Computed values

1. Ba2Bi2O5 [P21/c], (100) surface: r2SCAN (remark: with the H2O split) cation-site H$_{2}$O adsorption energy -1.50 eV, ΔΔE_ads(H$_{2}$O − NH$_{3}$) at a metal/metalloid ion site -1.01 eV
2. orthorhombic VMnO$_{4}$(001) surface [No. 74]: r2SCAN+U cation-site H$_{2}$O adsorption energy -0.74 eV, cation-site NH$_{3}$ adsorption energy -0.93 eV, ΔΔE_ads(H$_{2}$O − NH$_{3}$) at a metal/metalloid ion site 0.19 eV
3. orthorhombic AgCaAsO$_{4}$(100) surface [No. 62], on: cation: r2SCAN cation-site H$_{2}$O adsorption energy -1.48 eV, cation-site NH$_{3}$ adsorption energy -1.19 eV
4. Fe2WO6 [Pbcn], (010) surface: r2SCAN+U cation-site H$_{2}$O adsorption energy -1.07 eV, cation-site NH$_{3}$ adsorption energy -1.22 eV, ΔΔE_ads(H$_{2}$O − NH$_{3}$) at a metal/metalloid ion site 0.15 eV